- amorphous SiO2 with 4.1 OH per 100 Å² of surface, tetrakis(dimethylamido)hafnium adsorbed on a full inhibitor layer of trimethoxy(propyl)silane (bound by Si(nPr)(OMe)3 + H* → SiC5H13O2* + CH4O; 2.8 per nm²), less one molecule per cell,, surface cell area 1.45 nm²: rev-vdW-DF2//r2SCAN+rVV10 (remark: not checked against measurements; one patch of a glass that a learned potential made; the slab has a lower form) molecular adsorption energy (negative if bound) -0.75 eV